Computed values

With r2SCAN with spin–orbit coupling, we obtain for electron transport in silver indium telluride AgIn5Te8 (P-42m, tetragonal) (remark: The undoped crystal's own electrons and holes change the coefficient by 10 μV/K or more up to 10¹⁸ per cm³ at 900 K, and the second set's often at heavier doping and lower temperature too. Those values hang on the gap, and on giving electrons and holes the same relaxation time. r2SCAN usually makes a gap too narrow. HSE06 gives these bands a gap of 0.90 eV) a maximum power factor per unit relaxation time (PF/τ) at 300 K of 7.8 ×10¹⁰ W/(m K² s), a maximum power factor per unit relaxation time (PF/τ) at 600 K of 26 ×10¹⁰ W/(m K² s) and a maximum power factor per unit relaxation time (PF/τ) at 900 K of 45 ×10¹⁰ W/(m K² s). With PBEsol with spin–orbit coupling, we obtain for HfZnGaAl (Pmmm) an energy below which phonons contribute half of the electrical resistivity at 77 K of 15 meV. With r2SCAN+U, we obtain for Co2SiO4 (Fd-3m) a cobalt phonon band centre of 217 cm⁻¹, a silicon phonon band centre of 559 cm⁻¹ and an oxygen phonon band centre of 492 cm⁻¹. Calculations on electrons in elpasolite Rb2KGaF6 (Fm-3m) with r2SCAN with spin–orbit coupling yield a Seebeck coefficient α for a doping density of 1e+18/cm³ at 300 K of -407 uV/K, a Seebeck coefficient α for a doping density of 1e+19/cm³ at 300 K of -216 uV/K and a Seebeck coefficient α for a doping density of 1e+20/cm³ at 300 K of -70 uV/K. Calculations on holes in δ-Y2S3 (P21/m) with r2SCAN with spin–orbit coupling yield a Seebeck coefficient α for a doping density of 1e+18/cm³ at 300 K of 494 uV/K, a Seebeck coefficient α for a doping density of 1e+19/cm³ at 300 K of 298 uV/K, a Seebeck coefficient α for a doping density of 1e+20/cm³ at 300 K of 123 uV/K and a Seebeck coefficient α for a doping density of 1e+21/cm³ at 300 K of 42 uV/K. Calculations on the sodium tantalum oxide Na2Ta4O11 (R-3c, rhombohedral) (300 K) with r2SCAN yield a frequency at 50% cumulative lattice thermal conductivity for 100 nm grains of 78 cm⁻¹ and a frequency at 90% cumulative lattice thermal conductivity for 100 nm grains of 363 cm⁻¹. Calculations on ScSbSe3 (R3m, rhombohedral) with r2SCAN+rVV10 and r2SCAN (remark: signs depend on the cell's orientation) yield a piezo constant e15 of 0.48 C/m2, a piezo constant e22 of 1.23 C/m2, a piezo constant e31 of 0.51 C/m2 and a piezo constant e33 of 0.82 C/m2. Calculations on the zirconium vanadium silicide ZrVSi (P4/nmm, tetragonal) with r2SCAN yield a vibrational contribution to the free energy at 50 K of 47 meV per atom, a vibrational contribution to the free energy at 100 K of 46 meV per atom, a vibrational contribution to the free energy at 200 K of 35 meV per atom, a vibrational contribution to the free energy at 298 K of 15 meV per atom, a vibrational contribution to the free energy at 600 K of -86 meV per atom and a vibrational contribution to the free energy at 1000 K of -279 meV per atom. Calculations on AgMn2InSe4 (I-42m) with r2SCAN+rVV10 yield a square root of the per-axis mean-square displacement (MSD) of Ag at 0 K of 0.056 angstrom, a square root of the per-axis mean-square displacement (MSD) of Mn at 0 K of 0.053 angstrom, a square root of the per-axis mean-square displacement (MSD) of In at 0 K of 0.044 angstrom and a square root of the per-axis mean-square displacement (MSD) of Se at 0 K of 0.047 angstrom. Calculations on the Ta-W compound TaW (Imma, orthorhombic) with PBEsol with spin–orbit coupling yield an energy below which phonons contribute half of the electrical resistivity at 77 K of 17 meV. With r2SCAN, we obtain for the strontium hafnium fluoride SrHfF6 (P2_1/c, monoclinic) an electron–LO-phonon coupling constant αe of 5.15, a polaron binding energy for electrons of 229 meV, a polaron-renormalized electron effective mass of 2.8 m_0 and an average LO phonon energy of 41 meV. Calculations on Yb(SeO3)Cl (Pnma, orthorhombic) (300 K) with r2SCAN yield a phonon thermal conductivity (κph) of 1.8 W m-1 K-1, an isotopically pure lattice thermal conductivity of 1.8 W m-1 K-1, a κ_lat (grain size 100 nm) of 1.5 W m-1 K-1, a lattice thermal diffusivity αL of 0.94 mm²/s, a volumetric specific heat at constant volume of 1.87 MJ/(m³ K) and a heat-capacity-weighted mean anharmonic linewidth relative to frequency (%) of 3.6.